Calculations on a (001)-oriented WTe₃O₁₂ surface in P-1 with r2SCAN yield a surface energy of 1.25 J m-2.
Calculations on a (210)-oriented LiTb₄Ni surface in P4/mcc with r2SCAN (remark: perhaps lowered by a distortion) yield a surface energy of 0.78 J m-2.
Calculations on a (001)-oriented Sn₉Bi₆OSe₂ surface in Cm with r2SCAN yield a surface energy of 0.27 J m-2.
With r2SCAN+rVV10, we obtain for the (111) face of Cs₂C₂O₄ (caesium oxalate) in P2₁/c a surface energy of 0.33 J m-2.
Calculations on a (102)-oriented LiBe₂BO₄ surface in I-42m with r2SCAN yield a surface energy of 1.30 J m-2.
With r2SCAN, we obtain for a (0001)-oriented Ag₁₅Cd₄O₂₀ surface in R3 a surface energy of 0.79 J m-2.
Calculations on a (001)-oriented CuMg(OH)₄ surface in P-1 with r2SCAN+U+rVV10 yield a surface energy of 0.40 J m-2.
Calculations on the (10-2) face of WO₃ (tungstic oxide) in Pbcm with r2SCAN (remark: perhaps lowered by a distortion) yield a surface energy of 1.46 J m-2.
With r2SCAN, we obtain for a (001)-oriented Gd₈Si₈O₂₇ surface in P1 a surface energy of 0.88 J m-2.
With r2SCAN, we obtain for a (10-13)-oriented Pt₃AgSn₆ surface in P-3m1 a surface energy of 0.52 J m-2.
With r2SCAN, we obtain for the (310) surface of LiMg2Pd in Fm-3m a surface energy of 1.00 J m-2.
Calculations on the (10-11) surface of Li24CuZn7P4 in P3m1 with r2SCAN yield a surface energy of 0.72 J m-2.